Simulation summary

1. intermetallic YAu₂Mg₂ [I4/mmm, No. 139]: MS-B86bl density of states within about 0.2 eV of the Fermi energy 0.511 states/eV per atom
2. BaNi2Cd [R-3m]: DFT-LDA density of states within about 0.2 eV of the Fermi energy 0.621 states/eV per atom, average vF 4.783 10⁵ m/s
3. Hg4LaCd [P4/mmm], on the lattice of Mg4LaCd: OFR2 density of states within about 0.2 eV of the Fermi energy 0.463 states/eV per atom
4. SrIn4 [I4/mmm]: WC density of states within about 0.2 eV of the Fermi energy 0.252 states/eV per atom
5. Mg2GaSi [Amm2], -2.25% uniaxial strain along [100], other dimensions held: TM (remark: doubtful: the cell isn't fully relaxed) density of states within about 0.2 eV of the Fermi energy 0.210 states/eV per atom, average vF 8.526 10⁵ m/s, strain energy Es 4.061 meV/atom, axial stress under uniaxial loading (tensile positive) -3.260 GPa
6. intermetallic TaAu₅ [C2/m, No. 12], +3% isotropic strain within the (001) plane: DFT (PBEsol) density of states within about 0.2 eV of the Fermi energy 0.546 states/eV per atom, strain energy Es 18.41 meV/atom, avg. in-plane stress (+ = tension) 5.380 GPa
7. PbGe3 [P-4m2]: OFR2 density of states within about 0.2 eV of the Fermi energy 0.090 states/eV per atom
8. Sc3Pd2Zn3 [P-62m]: r²SCAN+SOC density of states within about 0.2 eV of the Fermi energy 0.593 states/eV per atom
9. TiAl₂Si₂ (titanium aluminum silicide) [P3̄m1, No. 164]: r²SCAN-L density of states within about 0.2 eV of the Fermi energy 0.343 states/eV per atom
10. intermetallic InGa₂Zn [P4/mmm, No. 123], in the InGa₂Sn lattice: WC density of states within about 0.2 eV of the Fermi energy 0.471 states/eV per atom
11. NbWGe₂Si₂ [C2/m, No. 12]: DFT (PBEsol) density of states within about 0.2 eV of the Fermi energy 0.279 states/eV per atom, shear modulus (VRH average) 152.1 GPa, aggregate Young's modulus Y (VRH) 359.7 GPa, direction-averaged Drude plasma frequency 4.147 eV, directionally averaged resistivity–mean free path product 17.22 10⁻¹⁶ Ω m², ν (Hill average) 0.183
12. V₂CGe [C2/m, No. 12]: LDA (VWN) density of states within about 0.2 eV of the Fermi energy 0.879 states/eV per atom, average vF 3.118 10⁵ m/s
13. MnP-type vanadium(II) sulfide, +0.5% isotropic strain within the (001) plane: HSE06 hybrid DFT density of states within about 0.2 eV of the Fermi energy 0.389 states/eV per atom, strain energy Es 0.558 meV/atom, avg. in-plane stress (+ = tension) 1.431 GPa
14. TiCo2Pt [P4/mmm], -2.25% biaxial strain in the (001) plane, other dimensions held: mBEEF (remark: doubtful) density of states within about 0.2 eV of the Fermi energy 0.373 states/eV per atom, average vF 3.814 10⁵ m/s, spin polarisation near the Fermi level -86.81 %, largest atomic spin magnetic moment 1.380 μ_B, strain energy Es 22.39 meV/atom, avg. in-plane stress (+ = tension) -12.53 GPa
15. CsBiN (cesium bismuth nitride) [C2/m, No. 12], +1% isotropic strain within the (010) plane: HSE06 hybrid DFT (remark: doubtful: it relaxed to a cell whose proportions differ from the given one's by over 8%) density of states within about 0.2 eV of the Fermi energy 0.487 states/eV per atom, strain energy Es 0.314 meV/atom, avg. in-plane stress (+ = tension) 0.105 GPa
16. MgAgSe₂O₆ [C2/m, No. 12], uniaxial [100] strain of +2.4%: r²SCAN-L density of states within about 0.2 eV of the Fermi energy 0.253 states/eV per atom, strain energy Es 0.363 meV/atom, axial stress under uniaxial loading (tensile positive) 0.662 GPa